compound  system  functional  remark  lower limit of lg(r_TiN(100)/r_Si3N4) at 150 °C  lower limit of lg(r_TiN(100)/r_Si3N4) at 250 °C  lower limit of lg(r_TiN(100)/r_Si3N4) at 350 °C  upper limit of log10 of the uptake rate on TiN(100) over that on Si3N4 at 150 °C  upper limit of log10 of the uptake rate on TiN(100) over that on Si3N4 at 250 °C  upper limit of log10 of the uptake rate on TiN(100) over that on Si3N4 at 350 °C
clean TiN(100) versus NH2/NH-terminated amorphous Si3N4 (4.3 and 4.3 nm⁻², respectively)  initial uptake of (1-ethyl-1,4-cyclohexadiene)(ethylbenzene)ruthenium after the inhibitor butanethiol (100 Pa; a full layer wherever it stays), precursor pressure of 10 Pa  transition-state theory on optB88-vdW//r²SCAN+rVV10 (no better than guessing on published processes)  r2SCAN+rVV10 missed its lab check on sticking probabilities; first steps on ideal surfaces, not a film's selectivity; one patch of a glass that a learned potential made; the limits are for a further step that takes 1 s or no time; the slab has a lower form; this approach missed its lab check on selectivity; uptake on Si3N4 is rough; uptake on TiN(100) may be too low  -64.8  -52.1  -43.5  -58.2  -48.3  -41.4